DFT results

DFT-PBEsol run on TiTaMnIr in F-43m, no. 216, (110) face, d_slab = 4.3 Å (remark: doubtful) finished: maximum local spin moment = 0.000 μ_B
r2SCAN+D4 run on Ga2BiSbO8 in Cmmm, no. 65, neutral Ga monovacancy, 48 atoms per supercell finished: total spin magnetic moment of the cell = 3 μ_B, maximum local spin moment = 0.757 μ_B
TM run on Mo2As3 in P21/m, no. 11, (100) face, d_slab = 12.0 Å finished: calculated band-gap energy = 0.00 eV
DFT-PBEsol run on LiInSi2O6 pyroxene, (001) face, d_slab = 10.1 Å finished: VBM depth below vacuum = 6.07 eV